{"formula": "Ag2Th", "sg": "#191", "xc": "r2SCAN", "modulus of rigidity (G) [GPa]": 37.7, "elastic modulus (E) [GPa]": 99.3, "negative ratio of transverse to axial strain": 0.32, "calculated density [g/cm³]": 10.8, "B [GPa]": 88.0, "universal anisotropy index A^U": 0.17}
{"formula": "Co2TaB3", "sg": "#62", "xc": "r2SCAN", "modulus of rigidity (G) [GPa]": 193, "elastic modulus (E) [GPa]": 474, "negative ratio of transverse to axial strain": 0.23, "calculated density [g/cm³]": 10.4, "B [GPa]": 290, "universal anisotropy index A^U": 0.11}